Computed values

r2SCAN+rVV10//rev-vdW-DF2 gives Cu(dmap)2 adsorbed on Al-terminated θ-CuAl2(001) precovered with 3.8 CH3 per nm² (1.83 nm² cell, dmap: 1-dimethylamino-2-propoxide) (remark: the same calculation in rev-vdW-DF2 missed its lab check on clean surfaces; the surface itself rearranges; the layer rearranges into a higher form than its reference, and a lower one may exist; the search may have missed a lower arrangement of the layer) an adsorption energy E_ads (negative = bound) of -4.89 eV.
DFT (PBEsol) gives tetragonal P42/nmc Hf0.5Zr0.5O2 with Gd substituting 6.25% of the cation sites and charge-compensating vacancies on 1.56% of the O sites (εxx = εyy = 0% referred to the polar phase's (111) plane, this phase's own lowest-energy orientation, one SQS realization, Hf15Zr15Gd2O63) (remark: not checked against measurements; the tetragonal cell is distorted, and is tetragonal only on average; 4f levels left out) a calculated energy band gap (counting any defect levels) of 3.87 eV.
RPBE//r2SCAN+rVV10 gives isopropanol adsorbed on bare (100) face of TiN (lateral cell area: 1.16 nm²) (remark: not checked against measurements; its electronic state is in doubt) a molecular ΔE_ads (negative for binding) of -0.07 eV.
r2SCAN on r2SCAN+rVV10 geometries gives a Mo atom (bonded to 5 Cl, and to O of the surface) of intact adsorbed MoCl5 on Ru(0001), with a quarter layer of O in hcp hollows (2×2) (coverage 0.99 per nm²) (remark: at best metastable, as a reacted form is lower) a Bader charge on Mo in the ground state of 1.77 e, a final-state Bader charge of Mo, including the core-hole charge of 1.46 e, a ground-state μ_spin(Mo) of 1.58 μ_B, a local spin moment of Mo in the presence of the core hole of 1.78 μ_B and a Bader electrons gained by the adsorbate upon core-hole creation (overestimates the charge transfer) of 1.04.